DFT results

r2SCAN+rVV10 gives ordered Cs2Se0.5S0.5 (P4/mmm) a CBM effective mass of 0.36 mₑ.

r2SCAN+rVV10 predicts that C12H9NO4 (P-1) has a CBM effective mass of 8.60 mₑ.

r²SCAN predicts that Bi4CoS7 (C2/m) has a CBM effective mass of 13.00 mₑ.

r²SCAN predicts that BaNb(PO4)2 (C2/m) has a CBM effective mass of 7.30 mₑ.

r2SCAN+rVV10 gives Fr5Rb3H8 (R-3m) a CBM effective mass of 0.43 mₑ.

r2SCAN+rVV10 gives BaP3 (P21/c) a CBM effective mass of 0.96 mₑ.

r2SCAN+rVV10 predicts that Pb2Zr3S8 (C2/m) has a CBM effective mass of 0.64 mₑ.

r2SCAN+U+rVV10 predicts that NiOF3 (P-1) has a CBM effective mass of 9.30 mₑ.

r²SCAN predicts that Li3Np2TiS6 (C2/m) has a CBM effective mass of 0.61 mₑ.

r²SCAN predicts that Sr2GaIrO6 (P21/c) has a CBM effective mass of 2.60 mₑ.

r²SCAN predicts that Na2MgGeSe4 (I-42m) has a CBM effective mass of 0.50 mₑ.

r2SCAN+rVV10 gives Cs2PdBr4 (P4/mmm) a CBM effective mass of 1.10 mₑ.

r2SCAN+rVV10 gives C10H10K2O8S2 (P21/c) a CBM effective mass of 1.80 mₑ.

r²SCAN predicts that Ta4Co5Sb5 (I-4) has a CBM effective mass of 1.70 mₑ.

r²SCAN predicts that TlP3O9 (Cc) has a CBM effective mass of 1.10 mₑ.

r2SCAN+rVV10 gives C10H6I2 (Cc) a CBM effective mass of 2.30 mₑ.